First-principles data

According to r²SCAN, CuAu5 (Cmmm) has a formation energy of -0.02 eV/atom. According to r²SCAN+D3(BJ), 4Hb-tantalum(IV) sulfide (P6_3/mmc) has a density of 7.073 g/cm³, a mean distance to the nearest neighbour of 2.464 Å, a lattice constant a of 3.341 Å, a lattice constant c of 23.81 Å and a mean distance from the Ta site to its 6 nearest neighbours of 2.464 Å. In experiments on it, a = 3.332, c = 23.62 Å (4Hb). In experiments on TaS2 (hexagonal), the density is 6.86 g/cm³ (298 K). At the PBEsol level, ScIn2N3 (P-3m1) ((0001) biaxial strain, ε = -0.75%) (remark: without LO-TO splitting) shows a highest zone-center phonon of 595 cm-1. At the PBEsol level, AlSiP (P3m1) ((0001) in-plane biaxial strain of -4.5%, no out-of-plane cell relaxation) shows a theoretical band gap of 0.37 eV. At the HSE06 level, VMo3N4 (P-6m2) (under +1.2% shear between [0001] and [1-100]) shows a theoretical band gap of 0.00 eV. At the HSEsol level, CaZr2Pt2 (I4/mmm) shows a theoretical band gap of 0.00 eV. According to PET-OMat-S (machine-learned potential), TaWCo4 (Cmmm) (on the lattice of TaWMo4) (remark: without LO-TO splitting) has a highest zone-center phonon of 179 cm-1. At the WC level, Zn4SiGeO8 (F-43m) shows an electron effective mass of 0.27 m_e. According to PBEsol, Ag2ZnSiO4 (Pc) has a lowest optical phonon at the zone centre (negative if imaginary) of 39.56 cm⁻¹. According to r²SCAN, ordered Zr0.5Ti0.5C (Pmmn) has an electron-phonon coupling constant λ of 0.242 and an electrons' mean free path at 300 K of 16.32 nm. According to HSE06, YScSe2 (P4/mmm) has a lowest optical phonon at the zone centre (negative if imaginary) of 48.06 cm⁻¹. At the PET-MAD-S 1.6 (machine-learned potential) level, KTl2NbSe4 (I-42m) shows a volume of 31.8 Å³/atom. At the HSE06 level, TiCuRhGa (F-43m) shows a theoretical band gap of 0.00 eV. At the HSE06 level, ordered Sn0.4Si0.4Ge0.2 (R3m) (uniaxially strained by -0.8% along [0001]) shows a volume of 26.1 Å³/atom. At the r²SCAN level, FrFeF6 (R-3m) (lattice fixed to that of FrRuF6) (remark: doubtful: two programs disagree under PBEsol) shows a largest spin moment on one atom of 2.416 μB. At the PET-MAD-S 1.6 (machine-learned potential) level, Mg4CdS5 (R3m) shows an elastic constant C44 of 17.38 GPa, a Poisson's ratio (Hill average) of 0.348, a longitudinal speed of sound in a polycrystal of 5.660 km/s, a transverse speed of sound in a polycrystal of 2.734 km/s and an elastic Debye temperature of 320.7 K.